When Ir2 La1 Mg2 in I4/mmm, No. 139 is calculated with DFT-r2SCAN, the absorption cross section per unit volume of a small sphere in water from 400 to 700 nm is 11 μm²/μm³ and the absorption cross section per unit volume of a small sphere in water from 700 to 1350 nm is 3.7 μm²/μm³.

When Fe1 Ni3 Se4 in P-43m, No. 215 is calculated with DFT-r2SCAN, the absorption cross section per unit volume of a small sphere in water from 400 to 700 nm is 28 μm²/μm³ and the absorption cross section per unit volume of a small sphere in water from 700 to 1350 nm is 9.3 μm²/μm³.

We ran DFT-r2SCAN on Al2 Co1 Ti1 in Cmcm, No. 63 and found that its absorption cross section per unit volume of a small sphere in water from 400 to 700 nm is 14 μm²/μm³ and its absorption cross section per unit volume of a small sphere in water from 700 to 1350 nm is 5.7 μm²/μm³.

We ran DFT-r2SCAN on Ni4 Sc1 Si4 Zr2 in Immm, No. 71 and found that its absorption cross section per unit volume of a small sphere in water from 400 to 700 nm is 13 μm²/μm³ and its absorption cross section per unit volume of a small sphere in water from 700 to 1350 nm is 4.1 μm²/μm³.

We ran DFT-r2SCAN on Ru6 Ta1 Y5 in Immm, No. 71 and found that its absorption cross section per unit volume of a small sphere in water from 400 to 700 nm is 15 μm²/μm³ and its absorption cross section per unit volume of a small sphere in water from 700 to 1350 nm is 7.8 μm²/μm³.

We ran DFT-r2SCAN on CaPd5Ge2 in Immm and found that its absorption cross section per unit volume of a small sphere in water from 400 to 700 nm is 21 μm²/μm³ and its absorption cross section per unit volume of a small sphere in water from 700 to 1350 nm is 5.0 μm²/μm³.

We ran DFT-r2SCAN on Au1 Dy1 In1 in P-62m, No. 189 and found that its absorption cross section per unit volume of a small sphere in water from 400 to 700 nm is 15 μm²/μm³ and its absorption cross section per unit volume of a small sphere in water from 700 to 1350 nm is 3.6 μm²/μm³.

We ran DFT-r2SCAN on Ga1 Mg1 Y2 in P4/mmm, No. 123 and found that its absorption cross section per unit volume of a small sphere in water from 400 to 700 nm is 17 μm²/μm³ and its absorption cross section per unit volume of a small sphere in water from 700 to 1350 nm is 4.0 μm²/μm³.

We ran DFT-r2SCAN on Mg3 Pd2 Sn1 in Cmmm, No. 65 and found that its absorption cross section per unit volume of a small sphere in water from 400 to 700 nm is 15 μm²/μm³ and its absorption cross section per unit volume of a small sphere in water from 700 to 1350 nm is 5.2 μm²/μm³.

When Au1 Cu1 Mg4 Rh2 in R-3m, No. 166 is calculated with DFT-r2SCAN, the absorption cross section per unit volume of a small sphere in water from 400 to 700 nm is 23 μm²/μm³ and the absorption cross section per unit volume of a small sphere in water from 700 to 1350 nm is 5.0 μm²/μm³.

We ran DFT-r2SCAN on Ag4 In3 Sn2 in C2/m, No. 12 and found that its absorption cross section per unit volume of a small sphere in water from 400 to 700 nm is 11 μm²/μm³ and its absorption cross section per unit volume of a small sphere in water from 700 to 1350 nm is 2.4 μm²/μm³.

We ran DFT-r2SCAN on Ag1 Al2 Sr1 in Cmcm, No. 63 and found that its absorption cross section per unit volume of a small sphere in water from 400 to 700 nm is 18 μm²/μm³ and its absorption cross section per unit volume of a small sphere in water from 700 to 1350 nm is 7.7 μm²/μm³.